First-principles data

Formula  Case  Theory  Remark  Result
step Ir(acac)(CO)2* → Ir(CH3C(O)CC(CH3)O)(CO)2* + H* on the (111) surface of iridium precovered with 23.0 B atoms per square nanometre  1.61 nm² cell, acac: acetylacetonate  harmonic transition-state theory on optB88-vdW//rev-vdW-DF2  the same calculation in rev-vdW-DF2 missed its lab check on clean surfaces' barriers; the layer has a lower arrangement that the search missed; the search may have missed a lower arrangement of the layer; may be too fast, as any rise to the separated fragments isn't counted  log10 k_f(200 °C) in s⁻¹ -10.5; log10 k_f(300 °C) in s⁻¹ -6.2; log10 k_f(400 °C) in s⁻¹ -3.1; base-10 logarithm of the reactive sticking coefficient at 300 °C -4.4
reaction Rh(CH2CHCHCH2)(Cp)* → Rh(CH2CHCCH2)(Cp)* + H* on Rh(111) precovered with 10.2 O per nm²  A = 1.57 nm²  harmonic transition-state theory on optB88-vdW//rev-vdW-DF2  the same calculation in rev-vdW-DF2 missed its lab check on clean surfaces' barriers; an adsorbate's ring lies on the surface, and has nearly left its metal; may be too fast, as any rise to the separated fragments isn't counted  log10 k_f(200 °C) in s⁻¹ 3.6; log10 k_f(300 °C) in s⁻¹ 5.5; log10 k_f(400 °C) in s⁻¹ 6.9